Calculated properties

SmZn3P3 (P63/mmc) / r²SCAN (remark: has imaginary modes; without LO-TO splitting) / highest optical phonon frequency at Γ 350 cm⁻¹
chalcopyrite CdSnAs2 (I-42d) / r²SCAN+rVV10 (remark: without LO-TO splitting) / highest optical phonon frequency at Γ 231 cm⁻¹
NbAu$_3$Te$_2$Se$_2$ (Cmm2) / r²SCAN+rVV10 (remark: without LO-TO splitting) / highest optical phonon frequency at Γ 273 cm⁻¹
AlInBaTe$_4$ (P4/nbm) / r²SCAN+rVV10 (remark: without LO-TO splitting) / highest optical phonon frequency at Γ 318 cm⁻¹
Te2Se (P63mc) / r²SCAN+rVV10 (remark: without LO-TO splitting) / highest optical phonon frequency at Γ 203 cm⁻¹
UNaI$_4$Cl$_2$ (C2) / r²SCAN+U (remark: without LO-TO splitting) / highest optical phonon frequency at Γ 287 cm⁻¹
TaLi$_5$O$_5$ (C2/m) / r²SCAN (remark: without LO-TO splitting) / highest optical phonon frequency at Γ 755 cm⁻¹
gadolinium pyrosilicate (Gd$_2$Si$_2$O$_7$) (Pnma) / r²SCAN (remark: without LO-TO splitting) / highest optical phonon frequency at Γ 1040 cm⁻¹
potassium indium tungstate (KInW$_2$O$_8$) (P$\bar{3}$m1) / r²SCAN (remark: without LO-TO splitting) / highest optical phonon frequency at Γ 1018 cm⁻¹
AlFe$_3$Si$_2$ (P4/mmm) / r²SCAN (remark: without LO-TO splitting) / highest optical phonon frequency at Γ 447 cm⁻¹
NbCu$_3$Se$_3$S (R3m) / r²SCAN (remark: without LO-TO splitting) / highest optical phonon frequency at Γ 416 cm⁻¹
YSF (R-3m) / r²SCAN (remark: without LO-TO splitting) / highest optical phonon frequency at Γ 444 cm⁻¹